DFT results

Crystal & Symmetry & Method & Result \\
\hline
BiTaO₄ & C2/c & r2SCAN with spin-orbit coupling & valence-band-edge spin splitting calculated with r²SCAN 0.000 meV; r2SCAN Rashba coefficient αR at the valence band maximum 0.00 eV Å; r2SCAN spin splitting at the conduction band minimum 0.000 meV; r2SCAN Rashba coefficient αR at the CBM 0.00 eV Å; ΔE_valley (VBM, r2SCAN) 0.000 meV \\
ScHBrF & Cmc2₁ & r2SCAN with spin-orbit coupling & valence-band-edge spin splitting calculated with r²SCAN 1 meV; r2SCAN spin splitting at the conduction band minimum 0.000 meV; r2SCAN Rashba coefficient αR at the CBM 0.01 eV Å; ΔE_valley (VBM, r2SCAN) 0.000 meV \\
AgBiP₂Se₆ & R3 & r2SCAN with spin-orbit coupling & valence-band-edge spin splitting calculated with r²SCAN 92 meV; r2SCAN spin splitting at the conduction band minimum 383 meV; ΔE_valley (VBM, r2SCAN) 92 meV \\
WSeBr4 & Cc & r2SCAN with spin-orbit coupling & valence-band-edge spin splitting calculated with r²SCAN 86 meV; r2SCAN spin splitting at the conduction band minimum 91 meV; r2SCAN Rashba coefficient αR at the CBM 0.37 eV Å; single-axis share of the spin texture at the conduction band minimum in r²SCAN 100 %; r2SCAN overall share of conduction-band-edge spins along a single axis 94 % \\
Bi₂Te₃ & R3m & r2SCAN with spin-orbit coupling & valence-band-edge spin splitting calculated with r²SCAN 41 meV; r2SCAN spin splitting at the conduction band minimum 0.000 meV; r2SCAN Rashba coefficient αR at the CBM 0.03 eV Å; ΔE_valley (VBM, r2SCAN) 0.000 meV \\
Bi2CdSnO6 & R3 & r2SCAN with spin-orbit coupling & valence-band-edge spin splitting calculated with r²SCAN 6 meV; r2SCAN spin splitting at the conduction band minimum 339 meV; r2SCAN Rashba coefficient αR at the CBM 1.07 eV Å; single-axis share of the spin texture at the conduction band minimum in r²SCAN 68 %; r2SCAN overall share of conduction-band-edge spins along a single axis 68 % \\
BaLaInTe₃ & Imm2 & r2SCAN with spin-orbit coupling & valence-band-edge spin splitting calculated with r²SCAN 4 meV; r2SCAN Rashba coefficient αR at the valence band maximum 0.24 eV Å; r2SCAN share of the spin texture along one axis near the VBM 83 %; overall weight of one spin axis in the VB-edge spin texture with the r2SCAN meta-GGA 83 %; r2SCAN spin splitting at the conduction band minimum 2 meV \\
LuAsO4 & I41/a & r2SCAN with spin-orbit coupling & valence-band-edge spin splitting calculated with r²SCAN 0.000 meV; r2SCAN Rashba coefficient αR at the valence band maximum 0.00 eV Å; r2SCAN spin splitting at the conduction band minimum 0.000 meV; r2SCAN Rashba coefficient αR at the CBM 0.00 eV Å; ΔE_valley (VBM, r2SCAN) 0.000 meV \\
Ba₃O₂(CN₂) & P-3m1 & r2SCAN with spin-orbit coupling & valence-band-edge spin splitting calculated with r²SCAN 0.000 meV; r2SCAN Rashba coefficient αR at the valence band maximum 0.00 eV Å; r2SCAN spin splitting at the conduction band minimum 0.000 meV; r2SCAN Rashba coefficient αR at the CBM 0.00 eV Å; ΔE_valley (VBM, r2SCAN) 0.000 meV \\
Sn₂GeSe₃ & P3m1 & r2SCAN with spin-orbit coupling & valence-band-edge spin splitting calculated with r²SCAN 115 meV; r2SCAN Rashba coefficient αR at the valence band maximum 1.42 eV Å; r2SCAN share of the spin texture along one axis near the VBM 77 %; r2SCAN spin splitting at the conduction band minimum 124 meV; ΔE_valley (VBM, r2SCAN) 0.000 meV \\
CsAsSe₂ & Cm & r2SCAN with spin-orbit coupling & valence-band-edge spin splitting calculated with r²SCAN 5 meV; r2SCAN spin splitting at the conduction band minimum 9 meV; ΔE_valley (VBM, r2SCAN) 5 meV \\
BaCuSbSe₃ & Cc & r2SCAN with spin-orbit coupling & valence-band-edge spin splitting calculated with r²SCAN 10 meV; r2SCAN spin splitting at the conduction band minimum 35 meV; r2SCAN Rashba coefficient αR at the CBM 0.28 eV Å; single-axis share of the spin texture at the conduction band minimum in r²SCAN 88 %; r2SCAN overall share of conduction-band-edge spins along a single axis 77 % \\
AuCl & I4₁/amd & r2SCAN with spin-orbit coupling & valence-band-edge spin splitting calculated with r²SCAN 0.000 meV; r2SCAN Rashba coefficient αR at the valence band maximum 0.00 eV Å; r2SCAN spin splitting at the conduction band minimum 0.000 meV; r2SCAN Rashba coefficient αR at the CBM 0.00 eV Å; ΔE_valley (VBM, r2SCAN) 0.000 meV \\
LiPaN2 & R-3m & r2SCAN with spin-orbit coupling & valence-band-edge spin splitting calculated with r²SCAN 0.000 meV; r2SCAN Rashba coefficient αR at the valence band maximum 0.00 eV Å; r2SCAN spin splitting at the conduction band minimum 0.000 meV; r2SCAN Rashba coefficient αR at the CBM 0.00 eV Å; ΔE_valley (VBM, r2SCAN) 0.000 meV \\
KNaO & P4/nmm & r2SCAN with spin-orbit coupling & valence-band-edge spin splitting calculated with r²SCAN 0.000 meV; r2SCAN Rashba coefficient αR at the valence band maximum 0.00 eV Å; r2SCAN spin splitting at the conduction band minimum 0.000 meV; r2SCAN Rashba coefficient αR at the CBM 0.00 eV Å; ΔE_valley (VBM, r2SCAN) 0.000 meV \\
KAs₄O₆Cl & P6/mmm & r2SCAN with spin-orbit coupling & valence-band-edge spin splitting calculated with r²SCAN 0.000 meV; r2SCAN Rashba coefficient αR at the valence band maximum 0.00 eV Å; spin-orbit split-off energy ΔSO of the conduction band in r2SCAN 0.105 eV; r2SCAN spin splitting at the conduction band minimum 0.000 meV; r2SCAN Rashba coefficient αR at the CBM 0.00 eV Å \\